Formula & Theory & Remark & Band offset VBM(CuGaSe$_{2}$) − VBM(AlGaAs$_{2}$) [eV] & Band offset CBM(CuGaSe$_{2}$) − CBM(AlGaAs$_{2}$) [eV] \\
\hline
copper gallium diselenide (110)/AlGaAs$_{2}$(100) [zincblende (110)] & r²SCAN+rVV10 with dielectric-dependent hybrid r²SCAN band edges & not checked against measurements & 0.02 & -0.51 \\